First-principles data

According to r2SCAN, C on the Si site at the (113) twin boundary in C54 TiSi2 (one solute atom per 0.72 nm², substituted for Si lying 0.7 Å from the boundary plane, a and c taken as the shortest and longest axes) (remark: not checked against measurements; the solute relaxes over 1 Å off that site) has a solute segregation energy, referenced to a substitutional site in bulk TiSi2 (negative values favour segregation) of -1.50 eV. According to r2SCAN, S substituting for Ti at the metastable form of the coincidence interface of C54 TiSi2(001) with N-terminated TiN(111) (substituting on the most compressed Ti site, one solute atom per 1.38 nm², matched at 7:19 surface cells, rotated by 4.2°, TiN strained by -3.1% and -3.6%, with a the shortest axis and c the longest) (remark: not checked against measurements; an idealized interface, with no sites tried inside the TiN; the clean interface may be only metastable; the solute relaxes over 1 Å off that site) has a solute segregation energy, referenced to a substitutional site in bulk TiSi2 (negative values favour segregation) of -1.75 eV.